| Formula | Space group | Case | Functional | Remark | Result |
|---|---|---|---|---|---|
| dissociation of adsorbed SiFI₂ into SiFI* and I* on Si-terminated t-MoSi₂(112) (tetragonal) | - | - | r2SCAN+rVV10//rev-vdW-DF2 | not checked against measurements | ΔE_rxn (species adsorbed separately) -0.37 eV |
| cubic trinickel aluminide (Ni₃Al) | Pm-3m | C bound to the Ni vacancy, C at a site neighboring 5 Ni | RPBE on rescaled r2SCAN geometries | not checked against measurements; run without spin, though r2SCAN would give the crystal moments | interstitial C–vacancy binding energy without zero-point correction (positive = attractive) 0.06 eV; C–vacancy binding energy (relative to interstitial C, positive for attraction, with r2SCAN ZPE correction) 0.07 eV |
| gaseous Si(NMe2)(OMe)2⁺ | - | singlet, cation of: (dimethylamido)dimethoxosilicon | ωB97X-D3(BJ) | - | net Hirshfeld charge on the Si atom 0.76 e; dimethylamido ligand charge (Hirshfeld) 0.18 e; Hirshfeld q(OMe) per ligand 0.03 e |
| loss of one O atom from adsorbed HCO to the surface, forming CH* and O*, on Si-terminated TiSi₂ (C54) (111) | - | - | r2SCAN+rVV10//rev-vdW-DF2 | not checked against measurements | ΔE_rxn (species adsorbed separately) -1.41 eV |
| aluminum oxide (Al₂O₃) | - | lattice O atom given an initial recoil energy, corundum phase, site bonded to 4 aluminum atoms, 190-atom box at 0 K, one simulation with 42.8 eV transferred to the atom, knocked about 3° off one of its bonds toward that neighbor, 3° from head-on with a bonded neighbor, 120° from the c direction, initial line of flight missing the aluminum atom 1.9 Å ahead by 0.1 Å | r2SCAN molecular dynamics | - | time of maximum potential energy 50.7 fs; PKA displacement magnitude Δr at maximum E_pot 0.88 angstrom; minimum Al–Al distance reached in the cell 2.00 angstrom; shortest Al-O interatomic distance in the supercell during the trajectory 1.03 angstrom; minimum O–O distance reached in the cell 1.53 angstrom |
| wurtzite GaN | P63mc | interstitial Fe, charge +2, spin 2, about Cs symmetry, nucleus: Ga with 4 N at 1.93 to 1.99 Å, 3.91 Å from the atom with the most spin | PBEsol on HSE06 geometries | the isotropic part lacks core polarization | gallium-69 contact hyperfine constant 24.7 MHz; ⁶⁹Ga anisotropic hyperfine parameter b (A∥ = a + 2b) 2.12 MHz |
| the gas-phase reaction Mo(PhEt)2 → Mo(PhEt) + PhEt | - | PhEt: ethylbenzene | CCSD(T)//PBE0-D3(BJ) | not checked against measurements | enthalpy change for the reaction at 298 K 380.4 kJ/mol |
| amorphous Ti₃₇Al₂₇C₃₆ with one added Zr atom | - | geometry-optimized from the largest cavities, site average | PBEsol on r2SCAN geometries | not checked against measurements; a learned potential made the glass; the glass settled further at some sites | insertion energy relative to bulk Zr -0.93 eV |